Calculations on ruthenium in an interstitial position in cubic GaAs (total magnetic moment 0 μB for q = +2 and 1 μB for q = +1) with DFT (r2SCAN) yield a configuration coordinate displacement ΔQ for the +2/+1 transition of 2.87 amu^½ Å and a max. atomic displacement, +2/+1 of 0.13 angstrom. With hybrid DFT (HSE06), we obtain for In on Al's site in α-Al2O3 (R-3c) (net spin 0 μB at charge 0 and 1 μB at charge -1) (remark: one charge is never the lowest (negative U)) a configuration coordinate displacement ΔQ for the 0/-1 transition of 2.66 amu^½ Å and a max. atomic displacement, 0/-1 of 0.20 angstrom. Calculations on Sc on Hf's site next to interstitial Cu in monoclinic HfO2 (P21/c) (net spin 1 μB at charge -1 and 0 μB at charge -2) with hybrid DFT (HSE06) (remark: one charge is never the lowest (negative U)) yield a configuration coordinate displacement ΔQ for the -1/-2 transition of 2.51 amu^½ Å and a max. atomic displacement, -1/-2 of 0.14 angstrom. With HISS, we obtain for a complex of a substitutional antimony atom and a substitutional zinc atom in diamond cubic Si (Fd-3m) (total magnetic moment 1 μB for q = 0 and 0 μB for q = -1) a configuration coordinate displacement ΔQ for the 0/-1 transition of 1.49 amu^½ Å and a max. atomic displacement, 0/-1 of 0.10 angstrom. With DFT (r2SCAN), we obtain for N on O's site in rutile GeO2 (P42/mnm) (net spin 1 μB at charge +2 and 0 μB at charge +1, in a metastable form at charge +2) (remark: one charge is never the lowest (negative U); one charge would lose its carrier to a band) a configuration coordinate displacement ΔQ for the +2/+1 transition of 2.84 amu^½ Å and a max. atomic displacement, +2/+1 of 0.36 angstrom. With HISS, we obtain for P on N's site next to interstitial H in wurtzite GaN (P63mc) (net spin 1 μB at charge 0 and 0 μB at charge -1, in a metastable form at charge -1) (remark: one charge is never the lowest (negative U)) a configuration coordinate displacement ΔQ for the 0/-1 transition of 2.35 amu^½ Å and a max. atomic displacement, 0/-1 of 0.54 angstrom. Calculations on Fe on Hf's site in HfZrO4 (Pc) (net spin 5 μB at charge -1 and 4 μB at charge -2) with HISS yield a configuration coordinate displacement ΔQ for the -1/-2 transition of 1.71 amu^½ Å and a max. atomic displacement, -1/-2 of 0.18 angstrom. Calculations on Hf on Y's site in cubic Y2O3 (Ia-3) (on the Y site with 6 O neighbours at a mean 2.28 Å, net spin 0 μB at charge +1 and 1 μB at charge 0, in a metastable form at charge +1) with HISS yield a configuration coordinate displacement ΔQ for the +1/0 transition of 2.83 amu^½ Å and a max. atomic displacement, +1/0 of 0.14 angstrom. With hybrid DFT (HSE06), we obtain for indium substituting for silicon near the interface of amorphous SiO2 on amorphous InGaZnO4 (at a depth of 0.9 Å in amorphous SiO2 from interface 2, 4-fold coordinated by O) (remark: one site in one model; includes a wider rearrangement of the stack; involves a charge at which the stack's own anions bond to each other; not converged with the cell's size; this method missed its lab check; includes rebonding) a configuration coordinate displacement ΔQ for the +1/0 transition of 23.3 amu^½ Å. With hybrid DFT (HSE06), we obtain for Y on Zr's site in monoclinic ZrO2 (P21/c) (net spin 1 μB at charge 0 and 0 μB at charge -1) (remark: the same atoms are lower as another defect) a configuration coordinate displacement ΔQ for the 0/-1 transition of 2.64 amu^½ Å and a max. atomic displacement, 0/-1 of 0.17 angstrom. Calculations on Cu on In's site in zinc-blende InP (F-43m) (net spin 1 μB at charge -1 and 0 μB at charge -2) with HISS yield a configuration coordinate displacement ΔQ for the -1/-2 transition of 2.16 amu^½ Å and a max. atomic displacement, -1/-2 of 0.07 angstrom. With DFT (r2SCAN), we obtain for technetium substituting for titanium in tetragonal SrTiO3 (I4/mcm) (total magnetic moment 2 μB for q = +1 and 3 μB for q = 0) (remark: depends on the cell's size; may include a distortion of the host itself) a configuration coordinate displacement ΔQ for the +1/0 transition of 1.32 amu^½ Å and a max. atomic displacement, +1/0 of 0.07 angstrom. Calculations on zinc substituting for titanium in rutile TiO2 (P42/mnm) (total magnetic moment 1 μB for q = -1 and 0 μB for q = -2) with DD-r²SCAN (remark: one charge is never the lowest (negative U); depends on the cell's size) yield a configuration coordinate displacement ΔQ for the -1/-2 transition of 3.18 amu^½ Å and a max. atomic displacement, -1/-2 of 0.26 angstrom. Calculations on a lanthanum vacancy defect in rhombohedral LaAlO3 (R-3c) (total magnetic moment 5 μB for q = +2 and 4 μB for q = +1) with DD-r²SCAN yield a configuration coordinate displacement ΔQ for the +2/+1 transition of 3.23 amu^½ Å and a max. atomic displacement, +2/+1 of 0.23 angstrom. With DD-r²SCAN, we obtain for a complex of hafnium substituting for silicon and a nitrogen vacancy defect in β-Si3N4 (on N bonded to 3 Si at 1.74 Å on average, magnetization 1 μB per cell at charge -2 and 0 μB per cell at charge -3) a configuration coordinate displacement ΔQ for the -2/-3 transition of 2.07 amu^½ Å and a max. atomic displacement, -2/-3 of 0.32 angstrom. With HISS, we obtain for B on C's site next to Mg on Si's site in 4H-SiC (P63mc) (on the quasi-cubic site of C and the quasi-cubic site of Si, net spin 0 μB at charge -1 and 1 μB at charge -2, in a metastable form at charge -1) a configuration coordinate displacement ΔQ for the -1/-2 transition of 0.89 amu^½ Å and a max. atomic displacement, -1/-2 of 0.13 angstrom.